{"formula": "orthorhombic V₃SrO₇(110) surface", "sg": "Pnma, #62", "case": "O-terminated, with V beneath, from the bulk band edges", "xc": "HSE", "conduction band minimum below the vacuum level [eV]": 2.69}
{"formula": "rock-salt CsH", "sg": "Fm-3m", "case": "(111) surface, ending in half a plane of Cs over H, from the bulk band edges", "xc": "r²SCAN+rVV10", "conduction band minimum below the vacuum level [eV]": -0.61}
{"formula": "orthorhombic Tm₂SrS₄(100) surface", "sg": "Pnma, #62", "case": "Sr-terminated, with S beneath, from the bulk band edges", "xc": "r²SCAN", "remark": "4f levels left out", "conduction band minimum below the vacuum level [eV]": 2.63}
{"formula": "NaHoSe2", "sg": "R-3m", "case": "(10-11) surface, ending in half a plane of Na over Se, from the bulk band edges", "xc": "HSE", "remark": "4f levels left out", "conduction band minimum below the vacuum level [eV]": 2.80}
{"formula": "hexagonal CuCaAs(101̄2) surface", "sg": "P6₃/mmc, #194", "case": "CuAs-terminated, with 2 Ca beneath, from the bulk band edges", "xc": "r²SCAN", "conduction band minimum below the vacuum level [eV]": 2.98}
{"formula": "orthorhombic Na₂UO₅B(100) surface", "sg": "Cmcm, #63", "case": "terminated by Na (out of NaO), with O (out of NaO) and UO₃B beneath, from the bulk band edges", "xc": "HSE", "conduction band minimum below the vacuum level [eV]": -0.78}
{"formula": "Li2CoSiO4", "sg": "Pna21", "case": "(100) surface, ending in LiCoO2 over SiO, from the bulk band edges", "xc": "HSE", "conduction band minimum below the vacuum level [eV]": 1.17}
{"formula": "BaSn3O4", "sg": "P-62c", "case": "(21-30) surface, ending in Sn over Sn, SnO2 (out of Sn2O2) and 2 O, from the bulk band edges", "xc": "HSE", "conduction band minimum below the vacuum level [eV]": 2.75}
{"formula": "BaMn2Si2O7", "sg": "C2/c", "case": "(001) surface, ending in MnO over O, from the bulk band edges", "xc": "HSE", "conduction band minimum below the vacuum level [eV]": 1.39}
{"formula": "tetragonal IrCoMn₂Ti₂Si₂(101) surface", "sg": "P4̄m2, #115", "case": "terminated by 2 Mn, with 2 Si beneath, from the bulk band edges", "xc": "HSE", "conduction band minimum below the vacuum level [eV]": 2.32}
{"formula": "monoclinic yttrium nitrate (Y(NO₃)₃)", "sg": "P2₁/c, #14", "case": "(101) surface plane, terminated by half a layer of O, with half a layer of N₂O₄, YO, half a layer of O and NO beneath, from the bulk band edges", "xc": "HSE", "conduction band minimum below the vacuum level [eV]": 4.02}
{"formula": "monoclinic BiAs₃S₆(001) surface", "sg": "P2₁/m, #11", "case": "S-terminated, with As and S beneath, from the bulk band edges", "xc": "r²SCAN+rVV10", "conduction band minimum below the vacuum level [eV]": 4.36}
{"formula": "rhombohedral bismuth scandate (BiScO₃)", "sg": "R3c, #161", "case": "(112̄0) surface plane, O-terminated, with O and O beneath, from the bulk band edges", "xc": "HSE", "conduction band minimum below the vacuum level [eV]": 2.84}
{"formula": "monoclinic YSrBS₄(110) surface", "sg": "P2₁/m, #11", "case": "B-terminated, with half a layer of S and 2 S beneath, from the bulk band edges", "xc": "r²SCAN", "conduction band minimum below the vacuum level [eV]": 3.77}
{"formula": "tetragonal tungsten(VI) oxide(001) surface", "sg": "P4/ncc, #130", "case": "terminated by half a layer of O, with W, 4 O, W and 2 O beneath, from the bulk band edges", "xc": "HSE", "conduction band minimum below the vacuum level [eV]": 6.68, "experimental value": "WO3 (P21/c): electron affinity = 6.4 eV"}
{"formula": "Ir2S3", "sg": "Pbcn", "case": "(001) surface, ending in half a plane of S over S and Ir, from the bulk band edges", "xc": "r²SCAN", "conduction band minimum below the vacuum level [eV]": 4.96}
{"formula": "tetragonal Zn₃Ba₂As₂O₂(101) surface", "sg": "I4/mmm, #139", "case": "As-terminated, with Zn beneath, from the bulk band edges", "xc": "r²SCAN", "conduction band minimum below the vacuum level [eV]": 3.17}
{"formula": "AuGaO2", "sg": "R-3m", "case": "(01-15) surface, ending in half a plane of Au over O, from the bulk band edges", "xc": "r²SCAN", "conduction band minimum below the vacuum level [eV]": 4.93}
{"formula": "trigonal Zn₂SeS(101̄0) surface", "sg": "P3m1, #156", "case": "ZnSe-terminated, with ZnS beneath, from the bulk band edges", "xc": "HSE", "conduction band minimum below the vacuum level [eV]": 3.79}
{"formula": "tetragonal Zn₂OS(110) surface", "sg": "I4̄2d, #122", "case": "Zn-terminated, with OS beneath, from the bulk band edges", "xc": "r²SCAN", "conduction band minimum below the vacuum level [eV]": 4.48}
{"formula": "monoclinic Al₂Cu₂Se₃S(201̄) surface", "sg": "C2, #5", "case": "Cu-terminated, with S beneath, from the bulk band edges", "xc": "HSE", "conduction band minimum below the vacuum level [eV]": 3.45}
{"formula": "rhombohedral Al₄CdAs₄Se(011̄20) surface", "sg": "R3m, #160", "case": "CdAl₄As₄-terminated, with Se beneath, from the bulk band edges", "xc": "r²SCAN", "conduction band minimum below the vacuum level [eV]": 3.50}
{"formula": "iridarsenite (iridium diarsenide)", "case": "(001) surface plane, As-terminated, with As and Ir beneath, from the bulk band edges", "xc": "HSE", "conduction band minimum below the vacuum level [eV]": 4.10}
{"formula": "cubic SnBi₁₂O₂₀(100) surface", "sg": "I23, #197", "case": "terminated by 2 O, with 2 O and 4 Bi beneath, from the bulk band edges", "xc": "HSE", "conduction band minimum below the vacuum level [eV]": 1.73}